carbon impurity at the (11-24)[1-100] symmetric tilt boundary in hexagonal close-packed ruthenium, one impurity atom per 0.65 nm² | DFT-PBEsol (remark: the same calculation in r2SCAN missed its lab check) | lowest segregation energy, referenced to an interstitial site in bulk Ru (negative values favour segregation): -1.47 eV